Simulation summary

formula; space group; system; method; remark; result
gallium zinc oxide (amorphous, 1 Ga per 1 Zn); -; "O atom (bonded to 2 Ga and 1 Zn; 3.17 Å from the defect) (the higher in shift of 2 such) at an O vacancy (charge +2; the missing O was bonded to 2 Ga and 1 Zn; nearest metals Ga at 1.9 Å, Zn at 2.0 Å, Ga at 2.7 Å, Ga at 3.3 Å and Zn at 3.4 Å)"; r2SCAN; "not checked against measurements; a learned potential made the glass; without the cell's charged background, about 0.2 eV higher per unit of positive charge; with the core hole its sign may differ"; "initial-state O 1s binding-energy shift (relative to its element's mean in the defect-free film) 0.30 eV; initial-state O 1s binding-energy shift (relative to the same atom without the defect) 0.44 eV"
single Sc atom on freestanding 1T-ZrS2 monolayer with two S vacancies at nearest sites on opposite faces; -; -; RPBE on r2SCAN+rVV10 geometries; "not checked against measurements; may not be converged; the empty opening is metastable; a trap on the path costs more to leave; the highest hop lies on one face, not in the crossing"; barrier to pass through the sheet from where it lands 1.17 eV
bare wurtzite ZnO(10-10); -; "surface Zn atom (bonded to 4 O; 1.1 Å below the adsorbate-free surface's top heavy atom) beside the adsorbed product of the step AlMe2* → AlMe* + Me* (earlier: AlMe3 monomer dissociates at its bond to Me), coverage 0.75 per nm²"; HSE06 ΔSCF on r2SCAN+rVV10 geometries; "its lab check passed, but had no case like this; the product may have lower forms"; core-level Zn 2p3/2 binding-energy shift (relative to the substrate's own line) 0.36 eV
OH-terminated SiO2(101) (α-cristobalite, single silanols, 4.9 OH nm⁻²); -; etch step (*O)3SiF + HCl(g) + NH3(g) → (*O)2SiClF + *OH + NH3(g) (HCl breaking the Si-O back bond, with NH3 as the proton's relay), 1.63 nm² cell; HSE06-D3(BJ)//r2SCAN+rVV10; "not checked against measurements; a better way to the gas may need less; the product is barely a minimum"; desorption energy of the gaseous product 0.55 eV
N dangling bond plus added H (two Si back-bonds) near the Si3N4/GaN polar-face interfaces; -; 5.3 Å into the amorphous Si3N4 from interface 1, the Ga face, (0001), of GaN against Si3N4; HSE06; "one site in one model; a lower structure may be missing; a form with H as a separate proton is probably lower; not checked against measurements"; binding energy (positive if bound) relative to interstitial H 1.8 Å into the amorphous Si3N4 (Fermi level at the VBM of GaN) -3.09 eV
amorphous In-Zn oxide (In:Zn = 1:3); -; "H atom (neighbours Zn at 1.84 Å (which has 3 O), In at 1.87 Å (4 O), Zn at 2.20 Å (4 O); nearest O at 2.56 and 2.62 Å) at an O vacancy holding one H (charge +1; as H on metal; the missing O was bonded to 1 In and 3 Zn; nearest metals In at 1.8 Å, Zn at 2.1 Å, Zn at 2.2 Å, Zn at 2.2 Å and In at 3.3 Å)"; r2SCAN; "such values missed their lab check, which had only other elements; a learned potential made the glass"; "quadrupole coupling C_Q of ²H 0.040 MHz; field-gradient asymmetry η 0.68"
nickel monosilicide; Pnma, no. 62; C interstitial migration, in the slowest direction, along [010]; PBEsol + harmonic transition-state theory on rescaled r2SCAN geometries and vibrations; "not checked against measurements; one hop wasn't confirmed by a DFT saddle, so a barrier may be higher; reaching this path from the most stable site may cost more"; "log10 of the diffusivity in m²/s (100 °C) -18.7; log10 of the diffusivity in m²/s (400 °C) -13.2; log10 of the diffusivity in m²/s (800 °C) -10.7; activation energy of diffusion (Arrhenius slope at 400 °C) 0.91 eV; log10 of the diffusion prefactor D0 in m²/s (400 °C) -6.4"
the reaction CH3COH* → CH3CO* + H* on Pt(111); -; -; RPBE//rev-vdW-DF2; not checked against measurements; reaction energy (each species adsorbed separately) -0.03 eV
interstitial Ir atom in a-SiC:H with 42% H; -; charge +1, mean over cells' lowest sites; r2SCAN; "this method missed its lab check; the glass is a bond-switching model"; distance from Ir to its nearest atom 1.87 Å
an SnS-type monolayer of SnGeSSe (Ge and Se above, Sn and S below); -; in a form with no polar shift, on its own relaxed lattice; LDA; not checked against measurements; energy relative to the polar form 10.96 meV per 4-atom cell
wurtzite AlN; P63mc; Ga on Al's site next to interstitial N, charge +1, spin 1, about Cs symmetry, nucleus: Al with 4 N at 1.86 to 1.90 Å, 5.28 Å from the atom with the most spin, mean of 2 alike; DD-PBE0 on HSE06 geometries; -; "quadrupole coupling eQVzz/h of ²⁷Al -2.67 MHz; net spin on the atom (in its Voronoi cell) 0.004 electrons"
amorphous InGaZnO4 generated with a cooling rate of 3 K/ps; -; "Zn atom (neighbours O at 1.99, 2.00 and 2.13 Å; H at 1.65 Å; nearest metal Zn at 2.64 Å; 1.65 Å from the defect) at an O vacancy holding one H (charge -1; as H on metal; the missing O was bonded to 2 Ga and 2 Zn; nearest metals Ga at 1.6 Å, Zn at 1.7 Å, Zn at 2.0 Å, Ga at 2.5 Å and Zn at 3.4 Å)"; LAK ΔSCF on r2SCAN geometries; "not checked against measurements; a learned potential made the glass; it may ionize in a larger cell; metals trap two of the electrons, and in HSE06 such forms are almost never as stable as charge +1; without the cell's charged background, about 0.2 eV higher per unit of positive charge"; core-level Zn 2p binding-energy shift (relative to its element's mean in the defect-free film) -0.25 eV
adsorbate-free VN(100); -; recoil ejection of N from the surface, kick along the outward normal to the N atom, which has 5 N-V bonds to the surface and lies 0.09 Å below the highest atom, 0.67 nm² cell at 0 K, one trajectory after a recoil of 8.088 eV; r2SCAN molecular dynamics; -; "magnetic moment within the N's atomic spheres (at 5.2 fs) 0.01 μB; magnetic moment within the N's atomic spheres (at 10.95 fs) 0.12 μB; magnetic moment within the N's atomic spheres (at 16.74 fs) 0.70 μB; magnetic moment within the N's atomic spheres (at 26.14 fs) 1.34 μB; magnetic moment within the N's atomic spheres (at 39.63 fs) 1.67 μB; magnetic moment within the N's atomic spheres (at 56.33 fs) 1.80 μB"
fluorinated (-111) surface of monoclinic HfO2 with 18.3 F atoms per nm²; -; "surface Hf atom (bonded to 3 O, 4 F and H; 2.1 Å below the adsorbate-free surface's top heavy atom) beside intact adsorbed SiH2(NHtBu)2, coverage 0.76 per nm²"; r2SCAN ΔSCF on r2SCAN+rVV10 geometries; "its lab check passed, but had no case like this; the surface is metastable, as it has a lower form; a bond of the surface opens; less sure for a transition metal in a compound"; initial-state part of the Hf 4f7/2 shift (relative to the substrate's own line) 0.58 eV
hydrogenated silicon-rich silicon nitride (SRN, a-SiN:H, H atomic fraction 13%) represented by Si52N56H16; -; reaction Si-H + HCl → Si-Cl + H2 of one molecule with one Si-H bond, at one 1.49 Å bond picked as typical, with the attacked Si bonded to 1 H, 1 N and 2 Si, and the leaving H to 1 Si; r2SCAN on r2SCAN+rVV10 geometries; "not checked against measurements; the glass is a bond-switching model"; energy of the molecule beside the bond before it reacts (relative to the free gas and the empty glass) 0.21 eV
Al(CH3)3* → Al(CH3)2* + CH3* on Al-terminated Al3Ti(110) with 3.6 N(CH3)2 nm⁻² preadsorbed; -; 1.4 nm² cell; RPBE//rev-vdW-DF2; "an adsorbed state may be short-lived; it may split as it lands; the layer rearranges into a higher form than its reference, and a lower one may exist; the barrier may be far too high, as the top wasn't joined to the reactant; no saddle, as the path falls straight to the products; further bonds break past the saddle; the reactant is unbound in this method, so this means little"; energy of the proposed path's top above the adsorbed reactant 1.67 eV